Calculated properties

## HfPtSi in P2₁/m, (0 1 0) facet, 7.8 Å film
TM results
work function φ: 4.54 eV

## CoNi₃ in Imm2, (1 0 0) facet, 7.3 Å film
GGA-PBEsol results
density of states N(E) averaged over approximately E_F ± 0.2 eV: 1.431 states/eV per atom
spin polarisation near the Fermi level: -84.62 %
max. atomic spin moment m_s: 1.971 μB

## ordered Cd₀.₅Hg₀.₂₅Zn₀.₂₅S in P1, neutral vacant S site (Va_S) (next to 3 Cd and 1 Zn), 32-atom cell, from the pure elements
r²SCAN+SOC results
remark: doubtful: it includes the strain energy of another functional's geometry
formation energy E_f: 2.72 eV

## HfCrSi in Pnma
HSE06 hybrid DFT results
calculated energy gap: 0.00 eV

## LaRhSiN in P4/nmm
HISS results
density of states N(E) averaged over approximately E_F ± 0.4 eV: 0.248 states/eV per atom

## NbW6Mo5 in Immm, neutral Mo vacancy (site 1 of 3), 24-atom cell
r²SCAN+SOC results
density of states N(E) averaged over approximately E_F ± 0.4 eV: 0.498 states/eV per atom

## FeCo₆Ni₅ in Immm, (0 0 1) facet, 10.3 Å film
GGA-PBEsol results
work function φ: 4.79 eV

## ScZnVO₄ in Imma, neutral Sc antisite on the Zn site (Sc_Zn), 28-atom cell
r2SCAN meta-GGA results
average outward movement of the atoms coordinating the defect site: 0.004 Å
maximum host-atom displacement Δr_max: 0.071 Å

## Cu₃Sn in I4/mmm, neutral C at an interstitial site (Cᵢ), 32-atom cell, Sn-rich
SOGGA results
remark: doubtful: it includes the strain energy of another functional's geometry
formation energy E_f: 3.03 eV

## TiNbCAs in P63mc, neutral Nb vacancy, 32-atom cell
MS2 results
density of states N(E) averaged over approximately E_F ± 0.4 eV: 0.411 states/eV per atom

## GaBN₂ in P3m1, (112̄0) facet, 7.2 Å film
AM05 results
IP: 5.10 eV

## Sc₅Ru₄Ga in P4/mmm, neutral vacant Ru site (Va_Ru) (site 2 of 2), 40-atom cell, from the pure elements
GGA-PBEsol results
formation energy E_f: 1.14 eV